{"formula": "K5GaI6", "sg": "C2/m", "xc": "r²SCAN+rVV10", "average Bader charge of K [e]": 0.82, "average Bader charge of Ga [e]": 0.59, "average Bader charge of I [e]": -0.78}
{"formula": "lead titanate", "sg": "P2_1/m", "xc": "r²SCAN shifted to the HSE06 gap", "energy at which direct absorption first reaches 1 per micrometre [eV]": 4.15, "calculated onset–gap separation (E_onset − E_gap) [eV]": 0.08, "energy at which direct absorption first reaches 10 per micrometre [eV]": 4.51, "direct absorption coefficient at 589 nm [per μm]": 0.00, "ideal solar cell efficiency η (thickness L = 0.5 μm, direct absorption) [%]": 0.0}